Relaxed structures from a DFT study of a free-standing (110) film of 8 cation layers cut from cubic (fluorite, Fm-3m) CeO2; with 2 H2O taken up on each face per 42 Å² cell

They can include metastable forms, forms that only their symmetry keeps from distorting, and reference structures, such as a clean host or a free molecule. Many lattices were held, and may come from another functional. Learned potentials proposed many of the starting structures, and made any amorphous part.

A film (16 Ce, 8 H and 36 O atoms), relaxed in r2SCAN+rVV10:
60
Lattice="5.4268 0 0 0 7.6747 0 0 0 33.3" pbc="T T F"
H 5.325 0.025 7.004
H 0.796 3.374 6.984
H 0.159 2.066 7.629
O 0.136 3.094 7.623
O 0.18 0.514 7.78
H 3.265 1.918 9.075
O 3.934 1.948 9.77
O 1.371 5.719 9.935
Ce 0.068 3.908 10.038
O 4.213 5.742 9.975
Ce 0.07 7.607 9.974
O 1.184 1.937 10.142
O 4.11 0.063 11.811
O 4.116 3.777 11.829
Ce 2.755 5.759 11.779
Ce 2.67 1.915 11.862
O 1.397 3.891 11.895
O 1.402 7.619 11.873
O 4.067 5.76 13.729
O 1.328 1.917 13.76
O 4.041 1.914 13.793
Ce 5.423 3.844 13.795
O 1.345 5.757 13.805
Ce 5.423 7.667 13.776
O 1.35 0.012 15.687
Ce 2.707 1.918 15.692
O 1.352 3.824 15.701
O 4.066 3.852 15.684
Ce 2.699 5.756 15.675
O 4.064 7.66 15.694
Ce 5.414 0 17.609
O 1.344 1.905 17.614
O 4.056 1.933 17.607
Ce 5.421 3.836 17.625
O 4.054 5.74 17.617
O 1.341 5.768 17.599
O 1.366 0 19.541
O 4.079 0.004 19.507
Ce 2.698 1.925 19.525
O 1.349 3.836 19.495
Ce 2.697 5.748 19.506
O 4.054 3.832 19.572
Ce 0.023 0.002 21.439
O 1.291 1.974 21.428
O 1.297 5.7 21.406
O 4.01 1.855 21.49
Ce 5.365 3.833 21.522
O 4.004 5.816 21.473
O 1.51 7.654 23.157
Ce 2.623 1.985 23.327
O 3.908 3.852 23.326
Ce 2.626 5.684 23.263
O 1.323 3.872 23.367
O 4.185 7.645 23.533
H 4.853 0.003 24.228
O 2.508 1.404 25.519
O 2.554 6.498 25.68
H 2.529 7.525 25.675
H 2.717 1.908 26.308
H 1.893 6.216 26.316
